{"formula": "FePd₆Zn₅", "sg": "C2/m, No. 12", "case": "(1 0 0) surface, 6.5 Å thick layer", "xc": "r2SCAN+rVV10", "mean density of states in a window of roughly ±0.2 eV centred on EF [states/eV per atom]": 0.419, "spin polarization near the Fermi level [%]": -25.86, "largest local magnetic moment (spin contribution) [μB]": 3.385}
{"formula": "CoNi", "sg": "P3̄m1, No. 164", "case": "(101̄1) surface, 6.2 Å thick layer", "xc": "r2SCAN", "surface energy per unit area [J/m²]": 2.89}
{"formula": "RhBr3", "sg": "C2/m", "case": "sheet, 3 layers", "xc": "HSE06+D3", "ionization energy [eV]": 7.06}
{"formula": "ordered Zr₃Mo₀.₅W₀.₅N₆", "sg": "Cm, No. 8", "xc": "PET-OMat-S (machine-learned potential)", "compression modulus [GPa]": 170}
{"formula": "Ba2AgB2S6", "sg": "C2/m", "xc": "WC", "V/N [Å^3/atom]": 22.4}
{"formula": "RbNaLiAsCl₆", "sg": "R3, No. 146", "xc": "HSE06", "ΔHf [eV/atom]": -1.44}
{"formula": "BaPdZnAl", "sg": "R3m, No. 160", "case": "(112̄0) surface, 6.5 Å thick layer", "xc": "r2SCAN", "surface energy per unit area [J/m²]": 0.76}
{"formula": "Pb₃SnS₄", "sg": "Pmn2₁, No. 31", "xc": "DD-r2SCANH", "calculated max. energy gap near EF [eV]": 1.304, "calculated E_gap (HOMO-LUMO) [eV]": 1.304}
{"formula": "Ti₅Si₃", "sg": "P6₃/mcm, No. 193", "xc": "MVS", "mean density of states in a window of roughly ±0.4 eV centred on EF [states/eV per atom]": 0.650}
{"formula": "Cs₂CdI₄", "sg": "P2₁/m, No. 11", "case": "substitutional gallium on the cadmium site (Ga_Cd), sublattice concentration 1/4", "xc": "HSE06", "unit-cell parameter a [Å]": 8.306, "cell length b [Å]": 8.529, "length of lattice vector c [Å]": 11.06, "average bond length at the dopant site (4 nearest neighbors) [Å]": 2.796, "relative change in volume per atom [%]": -0.309}
{"formula": "ordered In₀.₂₅Al₀.₇₅As", "sg": "P4̄m2, No. 115", "case": "neutral missing arsenic atom (v_As) (site 5 of 5), 32-atom supercell, referenced to the pure elements", "xc": "r2SCAN", "defect formation enthalpy ΔHf [eV]": 4.29}
{"formula": "Y2Se3", "sg": "C2/m", "case": "neutral Y vacancy (site 1 of 3), 30-atom cell, Se-rich", "xc": "r2SCAN+D3(BJ)-ATM", "remark": "doubtful: it includes the strain energy of another functional's geometry", "defect formation enthalpy ΔHf [eV]": 3.72}
{"formula": "Hf₂Pt₃S₇Se₃", "sg": "Cm, No. 8", "xc": "PET-OMat-S+D3(BJ) (machine-learned potential)", "shear modulus (VRH average) [GPa]": 25.05, "E_Hill [GPa]": 62.12, "Voigt-Reuss-Hill Poisson ratio ν_VRH": 0.240}
{"formula": "2H β-CuCNS", "case": "substitutional rhodium on the copper site (Rh_Cu), 25% Rh doping", "xc": "TM", "remark": "doubtful", "M_tot per cell [μB]": 0.406, "largest local magnetic moment (spin contribution) [μB]": 0.302}
{"formula": "FeCo3Ga2", "sg": "P4/mmm", "case": "(101) surface, 8.1 Å film", "xc": "PET-OMat-S (machine-learned potential)", "surface energy per unit area [J/m²]": 2.24}
{"formula": "Zr4ZnGa", "sg": "P4/mcc", "xc": "r2SCAN+D3(BJ)-ATM", "mean density of states in a window of roughly ±0.4 eV centred on EF [states/eV per atom]": 1.081}
{"formula": "Ba₂Pt₅Au₅", "sg": "Pmmm, No. 47", "case": "substitutional calcium on the barium site (Ca_Ba) (next to 6 Au and 12 Pt), sublattice concentration 1/4", "xc": "AM05", "remark": "doubtful: it includes the strain energy of another functional's geometry", "substitutional energy [eV]": 0.20}
{"formula": "Y₂ZnAl", "sg": "Fm3̄m, No. 225", "case": "(1 1 0) surface, 12.6 Å thick layer", "xc": "r2SCAN", "workfunction [eV]": 3.70}
{"formula": "CuNiO₂", "sg": "C2/m, No. 12", "xc": "PBEsol", "remark": "doubtful: it relaxed to a cell whose proportions differ from the given one's by over 8%", "V/N [Å^3/atom]": 10.1}
{"formula": "Mg8Ga", "sg": "I4/mmm", "case": "Cd substituting for Ga, 1 in 8", "xc": "HSE06", "mean density of states in a window of roughly ±0.4 eV centred on EF [states/eV per atom]": 0.344}
{"formula": "TaPt₂Se₅Te", "sg": "Cm, No. 8", "xc": "r2SCAN+rVV10", "mean density of states in a window of roughly ±0.4 eV centred on EF [states/eV per atom]": 0.282}
{"formula": "Fe₃Pd₄Co", "sg": "I4/mmm, No. 139", "xc": "HSE06", "calculated E_gap [eV]": 0.00}
{"formula": "NiAuSnSb", "sg": "P3m1, No. 156", "case": "(112̄0) surface, 8.2 Å thick layer", "xc": "PBEsol", "workfunction [eV]": 4.67}
{"formula": "Ta₅Nb₂Co₆", "sg": "R3̄m, No. 166", "case": "(101̄1) surface, 4.2 Å thick layer", "xc": "r2SCAN", "workfunction [eV]": 4.20}
{"formula": "GeSb₂SeTe₃", "sg": "Pm, No. 6", "xc": "r2SCAN+rVV10", "hole effective mass (harmonic mean over directions) [m0]": 0.140}
{"formula": "ZrNb₄Mn₅", "sg": "P4/mmm, No. 123", "case": "(1 1 0) surface, 8.6 Å thick layer", "xc": "HSE06", "mean density of states in a window of roughly ±0.2 eV centred on EF [states/eV per atom]": 0.545, "spin polarization near the Fermi level [%]": -22.62, "largest local magnetic moment (spin contribution) [μB]": 3.513}
{"formula": "Sn₇Ge₄Si", "sg": "P3m1, No. 156", "case": "neutral silicon-on-germanium antisite (Si_Ge) (site 1 of 4), 36-atom supercell, referenced to the pure elements", "xc": "r2SCAN", "defect formation enthalpy ΔHf [eV]": 0.27}
{"formula": "TiGaF6", "sg": "R-3", "case": "Co substituting for Ti, 1 in 4", "xc": "r2SCAN+rVV10", "mean density of states in a window of roughly ±0.4 eV centred on EF [states/eV per atom]": 0.165, "spin polarization near the Fermi level [%]": 63.79, "M_tot per cell [μB]": 5, "largest local magnetic moment (spin contribution) [μB]": 2.708}
{"formula": "SrAg₃Ga", "sg": "I4mm, No. 107", "case": "(1 0 0) surface, 9.4 Å thick layer", "xc": "LDA", "remark": "doubtful", "mean density of states in a window of roughly ±0.2 eV centred on EF [states/eV per atom]": 0.392}
{"formula": "ZrAuGe₂", "sg": "P4/mmm, No. 123", "case": "substitutional lithium on the gold site (Li_Au), sublattice concentration 1/8", "xc": "HSE06", "substitutional energy [eV]": -0.24}
{"formula": "Mg₃Be₃NiO₈", "sg": "C2/m, No. 12", "xc": "HSE06", "remark": "doubtful", "me* [m0]": 0.88}
{"formula": "Li₃TaO₄", "sg": "I4̄3m, No. 217", "xc": "r2SCAN", "unit-cell parameter a [Å]": 8.404}